First-principles data

Compound; Space group; Case; Functional; Result
ZrTiAs2Te2; Imm2; (100) surface, 5.4 Å film; HSE06; N(E) within ~0.2 eV of EF 0.390 states/eV per atom
DySe2Tl; R-3m, #166; -; HSE06; "N(E) within ~0.2 eV of EF 0.769 states/eV per atom; spin polarisation of the electronic states near the Fermi level -93.61 %; maximum local spin moment 4.848 μB"